{"formula": "tetragonal CaTm5MgS8", "sg": "P42/mmc, No. 131", "case": "(110) slab", "xc": "r2SCAN", "surface energy [J/m2]": 0.65}
{"formula": "hexagonal Li6Pd5As", "sg": "P-62m, No. 189", "case": "(0001) slab", "xc": "r2SCAN", "surface energy [J/m2]": 0.83}
{"formula": "monoclinic Li3MgGeP3", "sg": "Cc, No. 9", "case": "(001) slab", "xc": "r2SCAN", "remark": "may be polar", "surface energy [J/m2]": 0.77}
{"formula": "chalcopyrite cadmium germanium arsenide", "case": "(100) slab", "xc": "r2SCAN+rVV10", "surface energy [J/m2]": 0.80}
{"formula": "cubic thorium(IV) phosphide", "sg": "I-43d, No. 220", "case": "(611) slab", "xc": "r2SCAN", "remark": "may be polar", "surface energy [J/m2]": 1.31}
{"formula": "monoclinic CdZnAs4", "sg": "P21/c, No. 14", "case": "(010) slab", "xc": "r2SCAN", "surface energy [J/m2]": 0.52}
{"formula": "orthorhombic Ge3Te4S2", "sg": "Fdd2, No. 43", "case": "(010) slab", "xc": "r2SCAN", "surface energy [J/m2]": 0.21}
{"formula": "W3N", "sg": "R-3c", "case": "(10-17) surface", "xc": "r2SCAN", "surface energy [J/m2]": 2.77}
{"formula": "orthorhombic Cs2GaSb2", "sg": "Pnma, No. 62", "case": "(100) slab", "xc": "r2SCAN+rVV10", "surface energy [J/m2]": 0.29}
{"formula": "rhombohedral InAlO3", "sg": "R3m, No. 160", "case": "(01-12) slab", "xc": "r2SCAN", "remark": "may be polar", "surface energy [J/m2]": 1.71}
{"formula": "hexagonal CsTi2SbO6", "sg": "P63, No. 173", "case": "(11-22) slab", "xc": "r2SCAN", "surface energy [J/m2]": 0.44}
{"formula": "orthorhombic Tl2Ta3NbO11", "sg": "C2221, No. 20", "case": "(110) slab", "xc": "r2SCAN", "surface energy [J/m2]": 0.79}
{"formula": "RbCu2SiS2F3", "sg": "P-4", "case": "(001) surface", "xc": "r2SCAN", "surface energy [J/m2]": 0.02}
{"formula": "BaIrP", "sg": "P213", "case": "(110) surface", "xc": "r2SCAN+rVV10", "surface energy [J/m2]": 1.13}
{"formula": "Hf2RhIrBi2", "sg": "P-4m2", "case": "(001) surface", "xc": "r2SCAN+rVV10", "remark": "may be polar", "surface energy [J/m2]": 2.00}
{"formula": "cubic Cs2KSb", "sg": "F-43m, No. 216", "case": "(111) slab, alternative termination", "xc": "r2SCAN+rVV10", "remark": "may be polar", "surface energy [J/m2]": 0.32}
{"formula": "trigonal KLiZn2As2", "sg": "P-3m1, No. 164", "case": "(0001) slab", "xc": "r2SCAN+rVV10", "remark": "may be polar", "surface energy [J/m2]": 0.84}
{"formula": "tetragonal Pd2AgHg", "sg": "I4/mmm, No. 139", "case": "(100) slab", "xc": "r2SCAN", "surface energy [J/m2]": 1.16}
{"formula": "skutterudite Ge3Ir2Se3", "case": "(31-42) slab", "xc": "r2SCAN+rVV10", "surface energy [J/m2]": 1.39}
{"formula": "orthorhombic zinc cyanamide", "sg": "Cmc21, No. 36", "case": "(100) slab", "xc": "r2SCAN", "surface energy [J/m2]": 0.48}
{"formula": "tetragonal Nb2Fe2SnTe", "sg": "P-4m2, No. 115", "case": "(112) slab, treated as non-magnetic", "xc": "r2SCAN+rVV10", "surface energy [J/m2]": 2.32}
{"formula": "monoclinic Ga2AlAs3", "sg": "C2, No. 5", "case": "(100) slab", "xc": "r2SCAN", "surface energy [J/m2]": 0.77}
{"formula": "hexagonal CaHf3B8", "sg": "P6/mmm, No. 191", "case": "(0001) slab", "xc": "LDA", "surface energy [J/m2]": 1.91}
{"formula": "KNaCl2", "sg": "R-3m", "case": "(11-23) surface", "xc": "r2SCAN+rVV10", "surface energy [J/m2]": 0.38}
{"formula": "NaLiTe6", "sg": "P3m1", "case": "(10-12) surface", "xc": "r2SCAN+rVV10", "surface energy [J/m2]": 0.34}
{"formula": "monoclinic TcOsGa2AlGe", "sg": "C2, No. 5", "case": "(110) slab", "xc": "r2SCAN", "remark": "may be polar", "surface energy [J/m2]": 1.84}
{"formula": "tetragonal Sc2Pt2SnTe", "sg": "I-42d, No. 122", "case": "(100) slab", "xc": "r2SCAN", "surface energy [J/m2]": 1.23}
{"formula": "monoclinic Tl2Ti2O5", "sg": "C2/m, No. 12", "case": "(001) slab", "xc": "r2SCAN", "surface energy [J/m2]": 0.15}
{"formula": "Ca3WO6", "sg": "P21/c", "case": "(011) surface", "xc": "r2SCAN", "surface energy [J/m2]": 1.23}
{"formula": "rhombohedral TiFe5Si4", "sg": "R-3m, No. 166", "case": "(10-17) slab, treated as non-magnetic", "xc": "r2SCAN", "surface energy [J/m2]": 2.60}
{"formula": "chalcopyrite magnesium silicon arsenide", "case": "(103) slab", "xc": "r2SCAN+rVV10", "surface energy [J/m2]": 0.97}
{"formula": "tetragonal Cu6AgZn6", "sg": "I4/mmm, No. 139", "case": "(112) slab", "xc": "r2SCAN", "surface energy [J/m2]": 1.35}